formula  case  functional  remark  core-level C 1s binding-energy shift (relative to C bonded to 3 H and O in gaseous Hf(MeCp)2Me(OMe)) [eV]
SiO$_2$ (amorphous, dried, strained and exposed Si, free OH: 1.4/nm²)  C atom (bonded to 3 H and O) of intact adsorbed Hf(MeCp)2Me(OMe), adsorption density 0.69 nm⁻²  PBEsol ΔSCF on r2SCAN+rVV10 geometries  not checked against measurements; one small patch, and a learned potential made the glass; the surface is metastable, as it has a lower form  0.13